Relaxed structures from a DFT study of S on C's site at the C core of the 30° Shockley partial in SiC (F-43m)

They can include metastable forms and reference structures, such as a clean host or a free molecule. Learned potentials proposed many of the starting structures, and made any amorphous part.

The defect in the dipole's cell (C287SSi288, charge +2), relaxed in r2SCAN:
576
Lattice="16.4965 -15.1155 0.7512 15.6266 15.1155 -0.6638 0 0 12.3218" pbc="T T T"
C 9.608 7.232 -0.274
Si 20.34 5.349 -0.164
C 20.323 7.228 -0.171
Si 11.406 7.856 -0.191
Si 22.093 7.859 -0.227
C 11.422 9.751 -0.172
C 16.858 2.198 -0.053
Si 13.284 2.83 -0.092
Si 18.619 2.833 -0.076
C 13.227 4.714 -0.144
C 18.575 4.715 -0.122
Si 15.009 5.34 -0.121
C 14.989 7.227 -0.133
Si 16.768 7.851 -0.127
C 16.773 9.74 -0.103
Si 13.218 10.371 -0.109
Si 18.549 10.36 -0.12
C 18.582 12.252 -0.069
Si 11.664 0.308 0.047
Si 16.943 0.313 0.033
C 13.263 12.263 -0.04
Si 15.061 12.897 -0.016
C 9.915 -0.339 0.097
Si 9.977 -2.234 0.21
Si 20.634 -2.191 0.183
C 22.52 -5.334 0.318
C 24.32 -2.762 0.337
Si 8.242 -4.794 0.368
Si 24.313 -4.688 0.388
C 8.232 -2.916 0.355
C 6.459 -5.385 0.454
Si 4.729 -2.249 0.561
Si 26.147 -2.183 0.644
C 4.815 -0.346 0.71
C 31.668 -0.322 0.85
Si 3.063 0.315 0.768
C 26.301 -0.288 0.936
Si 29.919 0.32 0.895
C 3.241 2.207 0.92
Si 5.052 2.839 0.999
Si 26.531 2.901 1.133
C 5.098 4.722 1.062
C 26.547 4.766 1.166
Si 6.905 5.322 1.189
Si 8.708 7.872 1.241
C 8.771 2.153 1.317
C 24.758 2.342 1.262
C 10.524 4.703 1.327
Si 22.994 5.389 1.288
C 22.985 7.256 1.295
Si 10.566 2.815 1.384
Si 21.267 2.851 1.407
C 15.905 4.711 1.427
C 21.237 4.73 1.368
Si 12.316 5.336 1.38
Si 17.678 5.34 1.418
C 12.304 7.227 1.363
C 17.657 7.223 1.408
Si 19.43 7.848 1.382
Si 14.093 7.852 1.404
C 14.104 9.743 1.43
C 19.426 9.728 1.404
Si 15.891 10.368 1.448
C 23.109 -0.307 1.52
Si 24.741 0.529 1.533
C 14.184 2.196 1.471
C 19.518 2.205 1.469
Si 15.956 2.827 1.474
C 15.932 12.26 1.509
Si 17.719 12.892 1.503
C 12.523 -0.325 1.608
C 17.851 -0.318 1.586
Si 8.961 0.293 1.595
Si 14.285 0.311 1.576
Si 19.601 0.322 1.559
C 14.397 -12.902 1.691
Si 16.182 -12.268 1.674
C 16.23 -10.38 1.731
Si 18.016 -9.751 1.745
C 14.449 -5.347 1.747
Si 16.223 -4.719 1.735
C 16.177 -2.834 1.684
Si 12.609 -2.211 1.695
Si 17.946 -2.203 1.684
Si 12.694 -9.734 1.776
C 12.693 -7.856 1.792
C 18.032 -7.862 1.765
Si 14.468 -7.23 1.762
Si 19.819 -7.237 1.801
C 19.813 -5.345 1.781
Si 10.89 -4.731 1.804
Si 21.598 -4.715 1.83
C 10.845 -2.844 1.759
C 21.561 -2.821 1.767
Si 23.339 -2.171 1.796
C 23.416 -7.886 1.918
Si 9.136 -7.245 1.888
C 9.121 -5.368 1.898
Si 7.334 -2.312 1.932
C 7.349 -0.486 1.903
C 25.219 -5.331 1.964
Si 5.569 -4.774 2.021
Si 27.024 -4.729 2.109
C 5.576 -2.902 2.062
C 27.061 -2.833 2.181
Si 28.88 -2.218 2.259
C 2.191 -0.326 2.287
Si 0.436 0.317 2.326
Si 5.759 0.308 2.293
C 29.019 -0.323 2.411
Si 27.297 0.332 2.492
C 5.964 2.182 2.536
C 27.379 2.226 2.641
Si 25.663 5.388 2.726
Si 7.805 2.754 2.791
Si 23.884 2.949 2.827
C 7.81 4.668 2.767
C 23.88 4.797 2.815
Si 9.606 5.322 2.841
C 9.607 7.228 2.807
C 22.163 2.227 2.947
C 13.22 4.707 2.937
Si 20.341 5.35 2.916
C 14.986 7.223 2.948
C 20.324 7.228 2.91
Si 11.403 7.854 2.89
Si 22.094 7.862 2.855
C 11.418 9.751 2.909
C 11.483 2.183 2.962
C 16.86 2.197 3.025
Si 13.269 2.821 2.989
Si 18.619 2.833 3.003
C 18.575 4.715 2.958
Si 15.003 5.336 2.959
Si 16.767 7.85 2.954
C 16.773 9.739 2.978
Si 13.215 10.37 2.972
Si 18.552 10.363 2.963
C 13.255 12.264 3.042
C 18.586 12.255 3.018
C 15.195 -0.321 3.121
C 20.493 -0.311 3.126
Si 11.599 0.302 3.13
Si 16.95 0.312 3.109
Si 22.219 0.34 3.056
Si 15.054 12.896 3.064
C 17.056 -12.904 3.202
Si 13.532 -12.261 3.25
Si 18.85 -12.272 3.222
C 13.512 -2.84 3.233
C 18.858 -2.832 3.248
Si 15.275 -2.206 3.21
C 9.819 -0.351 3.211
C 13.568 -10.375 3.3
C 18.904 -10.382 3.285
Si 20.699 -9.757 3.345
Si 15.348 -9.747 3.28
C 15.356 -7.86 3.298
Si 11.805 -7.234 3.342
Si 17.137 -7.233 3.3
C 11.787 -5.356 3.329
C 17.123 -5.346 3.285
Si 13.556 -4.723 3.285
Si 18.903 -4.72 3.303
Si 9.951 -2.229 3.309
Si 20.631 -2.197 3.267
C 10.033 -7.865 3.401
C 20.72 -7.863 3.356
Si 22.515 -7.241 3.431
C 22.521 -5.331 3.398
C 24.327 -2.755 3.414
C 6.457 -5.382 3.539
Si 8.226 -4.761 3.464
Si 24.315 -4.686 3.468
C 8.201 -2.871 3.479
Si 4.742 -2.241 3.651
Si 26.169 -2.197 3.72
C 4.862 -0.344 3.792
Si 3.102 0.311 3.847
C 31.649 -0.322 3.929
C 26.393 -0.316 4.021
Si 29.903 0.32 3.98
Si 24.759 0.527 4.018
C 3.244 2.205 4.002
Si 5.055 2.827 4.073
C 5.098 4.718 4.141
Si 26.542 2.904 4.214
C 26.551 4.766 4.243
C 24.78 2.336 4.343
Si 6.902 5.322 4.269
Si 8.707 7.871 4.32
C 8.746 2.122 4.411
C 10.517 4.691 4.409
C 21.235 4.729 4.448
Si 22.992 5.388 4.375
C 12.301 7.222 4.443
C 22.986 7.252 4.376
C 14.187 2.195 4.547
C 19.516 2.205 4.549
Si 10.552 2.795 4.468
Si 21.264 2.851 4.489
C 15.906 4.711 4.506
Si 12.311 5.329 4.461
Si 17.678 5.339 4.498
C 17.657 7.222 4.489
Si 14.09 7.849 4.484
Si 19.43 7.847 4.462
C 14.102 9.74 4.509
C 19.426 9.727 4.487
Si 15.888 10.367 4.527
C 23.196 -0.276 4.616
Si 14.295 0.31 4.639
Si 19.594 0.322 4.646
Si 15.957 2.827 4.552
C 15.925 12.258 4.587
Si 17.707 12.895 4.579
C 12.545 -0.33 4.657
C 17.847 -0.318 4.667
C 14.391 -12.901 4.771
Si 16.177 -12.268 4.754
C 16.227 -10.379 4.811
Si 18.014 -9.749 4.826
C 18.032 -7.86 4.845
Si 14.469 -7.23 4.842
C 14.45 -5.347 4.827
Si 16.223 -4.719 4.815
C 10.866 -2.865 4.826
C 16.177 -2.834 4.764
C 21.574 -2.811 4.847
Si 12.619 -2.216 4.764
Si 17.944 -2.204 4.765
Si 8.924 0.253 4.805
Si 12.696 -9.733 4.856
C 12.694 -7.856 4.872
Si 19.82 -7.234 4.883
C 19.815 -5.341 4.862
Si 10.896 -4.746 4.875
Si 21.603 -4.708 4.911
Si 23.36 -2.153 4.881
C 23.415 -7.885 4.998
Si 9.142 -7.263 4.956
C 9.137 -5.403 4.954
C 25.217 -5.331 5.045
Si 5.571 -4.773 5.105
Si 7.337 -2.309 5.105
Si 27.021 -4.73 5.192
C 5.573 -2.903 5.16
C 27.055 -2.832 5.271
Si 28.871 -2.213 5.344
C 2.169 -0.324 5.346
Si 0.427 0.318 5.393
Si 5.702 0.289 5.405
C 28.991 -0.315 5.505
Si 27.25 0.346 5.59
C 5.949 2.177 5.618
C 7.334 -0.497 5.68
C 27.374 2.232 5.726
C 7.806 4.67 5.847
Si 25.662 5.379 5.806
Si 7.795 2.758 5.868
Si 23.889 2.91 5.897
C 23.884 4.772 5.891
Si 9.605 5.322 5.92
C 9.606 7.228 5.887
Si 22.093 7.855 5.934
C 11.505 2.183 6.038
C 22.161 2.227 6.024
C 13.225 4.711 6.016
C 18.575 4.715 6.038
Si 15.006 5.338 6.038
Si 20.34 5.348 5.996
C 14.987 7.224 6.028
C 20.323 7.225 5.99
Si 16.766 7.85 6.033
Si 11.403 7.852 5.969
C 11.419 9.749 5.989
Si 18.545 10.361 6.041
Si 22.254 0.351 6.119
C 16.86 2.198 6.105
Si 13.279 2.826 6.065
Si 18.62 2.833 6.083
C 16.769 9.737 6.058
Si 13.214 10.368 6.051
C 18.562 12.248 6.097
C 13.256 12.261 6.12
Si 15.052 12.896 6.143
C 9.981 -0.369 6.25
C 15.194 -0.32 6.2
C 20.51 -0.305 6.195
Si 11.678 0.299 6.184
Si 16.948 0.313 6.189
C 17.051 -12.902 6.28
Si 13.528 -12.261 6.332
Si 18.847 -12.27 6.298
C 13.514 -2.84 6.313
C 18.86 -2.829 6.328
Si 15.276 -2.205 6.29
Si 20.634 -2.192 6.344
C 13.566 -10.374 6.382
C 18.902 -10.381 6.364
Si 20.698 -9.762 6.423
Si 15.346 -9.746 6.361
C 15.355 -7.859 6.38
C 20.72 -7.866 6.438
Si 11.805 -7.238 6.423
Si 17.136 -7.232 6.381
C 11.788 -5.36 6.41
C 17.123 -5.345 6.365
Si 13.556 -4.724 6.366
Si 18.904 -4.717 6.384
Si 9.996 -2.259 6.373
C 10.033 -7.872 6.481
Si 22.514 -7.242 6.511
C 22.519 -5.333 6.48
Si 8.26 -4.831 6.518
Si 24.313 -4.688 6.549
C 8.281 -3.008 6.513
C 24.32 -2.762 6.498
C 6.466 -5.394 6.617
Si 4.699 -2.233 6.72
Si 26.147 -2.184 6.805
C 4.72 -0.338 6.852
Si 3.028 0.32 6.92
C 31.65 -0.322 7.003
C 26.301 -0.287 7.096
Si 29.909 0.321 7.052
C 3.228 2.211 7.084
Si 5.052 2.818 7.146
C 5.096 4.712 7.226
Si 26.531 2.9 7.295
C 26.547 4.764 7.329
Si 6.902 5.321 7.348
C 7.371 -0.511 7.434
C 24.758 2.341 7.423
Si 22.994 5.383 7.448
Si 8.707 7.872 7.4
C 8.793 2.144 7.47
Si 10.578 2.813 7.537
C 10.529 4.703 7.486
C 21.237 4.727 7.528
Si 12.319 5.337 7.539
C 12.304 7.227 7.523
C 22.988 7.246 7.454
Si 19.432 7.849 7.54
C 14.194 2.198 7.627
C 19.518 2.205 7.63
Si 15.961 2.829 7.632
Si 21.267 2.849 7.568
C 15.909 4.713 7.587
Si 17.68 5.341 7.578
C 17.659 7.224 7.569
Si 14.092 7.852 7.564
C 14.101 9.742 7.591
C 19.431 9.731 7.562
Si 15.885 10.367 7.607
C 12.569 -0.328 7.744
C 17.851 -0.317 7.747
C 23.108 -0.307 7.682
Si 9.017 0.27 7.697
Si 14.31 0.313 7.727
Si 19.601 0.321 7.72
Si 24.741 0.528 7.694
C 15.919 12.257 7.669
Si 17.698 12.893 7.657
Si 16.176 -12.266 7.833
C 16.177 -2.833 7.846
Si 12.63 -2.214 7.849
Si 17.946 -2.203 7.845
C 14.392 -12.9 7.851
C 16.226 -10.378 7.892
Si 12.694 -9.735 7.938
Si 18.013 -9.748 7.905
C 18.03 -7.86 7.926
Si 14.468 -7.23 7.924
C 14.449 -5.346 7.909
C 19.811 -5.344 7.942
Si 16.223 -4.718 7.897
C 10.877 -2.865 7.916
C 21.561 -2.821 7.928
C 12.693 -7.857 7.955
Si 9.147 -7.274 8.042
Si 19.817 -7.235 7.962
C 9.147 -5.419 8.04
Si 10.903 -4.749 7.96
Si 21.597 -4.714 7.991
Si 7.368 -2.326 7.988
Si 23.339 -2.171 7.957
C 23.414 -7.886 8.079
C 25.218 -5.331 8.125
Si 5.576 -4.766 8.172
C 5.589 -2.887 8.211
Si 27.023 -4.73 8.269
C 27.059 -2.833 8.342
Si 5.78 0.263 8.309
Si 28.878 -2.219 8.42
C 2.137 -0.327 8.431
Si 0.406 0.319 8.481
C 29.018 -0.322 8.574
Si 27.296 0.332 8.655
C 5.992 2.148 8.683
C 27.377 2.226 8.804
Si 7.827 2.756 8.926
C 7.817 4.668 8.924
Si 25.664 5.385 8.892
Si 23.884 2.948 8.989
C 23.88 4.795 8.978
Si 9.613 5.329 8.996
C 9.609 7.232 8.966
Si 11.405 7.857 9.049
Si 22.096 7.855 9.01
C 11.51 2.193 9.117
C 22.163 2.226 9.109
Si 13.288 2.83 9.145
C 13.229 4.715 9.097
C 18.576 4.716 9.118
Si 15.01 5.341 9.118
Si 20.342 5.348 9.076
C 14.989 7.227 9.108
C 20.325 7.227 9.069
Si 16.768 7.851 9.113
C 16.772 9.739 9.137
C 11.418 9.754 9.07
Si 13.215 10.371 9.133
Si 18.548 10.362 9.116
Si 11.671 0.308 9.245
Si 22.218 0.34 9.218
C 16.861 2.199 9.186
Si 18.62 2.833 9.164
C 13.254 12.265 9.205
C 18.577 12.252 9.169
Si 15.051 12.897 9.227
C 9.921 -0.348 9.288
C 15.198 -0.318 9.288
C 20.492 -0.31 9.288
Si 16.952 0.314 9.273
C 17.046 -12.901 9.363
Si 13.53 -12.261 9.412
Si 18.842 -12.266 9.375
C 18.9 -10.378 9.446
Si 15.347 -9.746 9.442
C 17.122 -5.345 9.447
C 13.516 -2.838 9.4
C 18.857 -2.831 9.411
Si 9.987 -2.244 9.443
Si 15.279 -2.204 9.374
Si 20.63 -2.197 9.429
C 13.566 -10.374 9.463
Si 20.696 -9.758 9.5
C 15.355 -7.859 9.461
C 20.72 -7.863 9.517
Si 11.806 -7.236 9.508
Si 17.136 -7.232 9.462
C 11.788 -5.357 9.497
Si 13.557 -4.722 9.45
Si 18.902 -4.719 9.465
C 8.243 -2.93 9.544
C 10.034 -7.868 9.571
Si 22.515 -7.24 9.591
C 22.52 -5.331 9.56
Si 8.253 -4.806 9.572
Si 24.315 -4.686 9.629
C 24.327 -2.754 9.576
C 6.465 -5.387 9.689
Si 4.722 -2.238 9.78
Si 26.169 -2.197 9.882
C 4.789 -0.334 9.881
Si 3.051 0.313 9.958
C 31.646 -0.322 10.098
Si 29.901 0.32 10.147
C 26.394 -0.316 10.184
Si 24.759 0.528 10.182
C 3.24 2.206 10.153
Si 5.059 2.828 10.2
C 5.101 4.715 10.294
Si 26.542 2.905 10.378
C 26.551 4.769 10.41
Si 6.907 5.32 10.424
C 24.78 2.336 10.506
Si 22.993 5.39 10.536
C 22.985 7.256 10.537
Si 8.708 7.872 10.48
C 8.814 2.182 10.564
Si 10.604 2.849 10.622
C 10.537 4.722 10.567
C 21.236 4.731 10.609
Si 12.327 5.347 10.62
C 12.308 7.233 10.603
C 17.657 7.222 10.649
Si 19.429 7.843 10.621
Si 14.096 7.855 10.645
C 19.421 9.723 10.642
S 7.316 -0.429 10.743
C 14.19 2.198 10.71
C 19.515 2.206 10.711
Si 15.96 2.828 10.714
Si 21.264 2.852 10.651
C 15.908 4.712 10.668
Si 17.679 5.339 10.659
C 14.106 9.745 10.67
Si 15.891 10.37 10.687
C 15.931 12.261 10.747
Si 17.715 12.895 10.736
C 12.537 -0.322 10.829
C 17.845 -0.317 10.833
C 23.196 -0.275 10.778
Si 14.295 0.313 10.808
Si 19.593 0.322 10.809
Si 9.233 0.383 10.825
C 14.39 -12.901 10.934
Si 16.176 -12.267 10.916
C 16.176 -2.833 10.93
Si 12.62 -2.21 10.93
Si 17.944 -2.203 10.928
C 16.227 -10.379 10.974
Si 12.696 -9.732 11.02
Si 18.013 -9.748 10.987
C 12.693 -7.854 11.038
C 18.032 -7.859 11.007
Si 14.468 -7.229 11.006
Si 19.82 -7.234 11.043
C 14.449 -5.345 10.992
C 19.815 -5.341 11.023
Si 10.895 -4.738 11.04
Si 16.223 -4.718 10.979
C 10.859 -2.851 10.992
C 21.574 -2.81 11.008
Si 23.36 -2.153 11.042
Si 9.139 -7.252 11.123
C 9.127 -5.379 11.121
Si 21.603 -4.708 11.072
Si 7.353 -2.517 11.129
C 23.416 -7.887 11.158
C 25.217 -5.331 11.206
Si 5.561 -4.795 11.254
C 5.569 -2.913 11.292
Si 27.022 -4.729 11.354
C 27.056 -2.831 11.433
Si 28.873 -2.212 11.507
C 2.192 -0.323 11.511
Si 5.527 0.39 11.518
Si 0.436 0.318 11.56
C 28.994 -0.315 11.672
Si 27.252 0.346 11.754
C 5.953 2.195 11.774
C 27.376 2.232 11.889
Si 7.822 2.764 12.032
C 7.81 4.67 12.004
Si 25.659 5.389 11.971
Si 23.889 2.913 12.059
C 23.883 4.777 12.053
Si 9.61 5.33 12.082
C 11.504 2.193 12.203
C 22.161 2.228 12.185
Si 22.254 0.352 12.281
C 17.057 -12.903 12.44
C 15.183 -0.319 12.371
C 20.511 -0.304 12.356
Si 13.53 -12.261 12.495
Si 18.851 -12.27 12.455
C 13.568 -10.375 12.544
C 18.905 -10.383 12.524
Si 15.348 -9.746 12.523
C 15.357 -7.86 12.541
Si 17.137 -7.232 12.543
C 17.124 -5.345 12.527
Si 13.553 -4.72 12.531
Si 18.904 -4.718 12.545
C 13.505 -2.835 12.481
C 18.861 -2.829 12.489
Si 15.271 -2.204 12.455
Si 20.7 -9.762 12.58
C 20.721 -7.867 12.595
Si 11.802 -7.231 12.588
C 11.78 -5.35 12.577
C 10.027 -7.855 12.65
Si 22.515 -7.243 12.671
